Computed values

When the reaction Ru(tmm)(CO)3 → Ru(tmm)(CO)2* + CO (Ru(tmm)(CO)3 = tricarbonyl(trimethylenemethane)ruthenium) on α-cristobalite SiO2(101) with 4.9 Cl per nm² (1.63 nm² cell, gas at 10 Pa) is calculated with transition-state theory on ωB97M-V//r2SCAN+rVV10 (remark: r2SCAN+rVV10 missed its lab check on sticking probabilities), the lg(r_net / s⁻¹) per site, competing pathways excluded, T = 150 °C is -13.2, the lg(r_net / s⁻¹) per site, competing pathways excluded, T = 250 °C is -10.5, the lg(r_net / s⁻¹) per site, competing pathways excluded, T = 350 °C is -8.6 and the lg(r_net / s⁻¹) per site, competing pathways excluded, T = 450 °C is -7.3.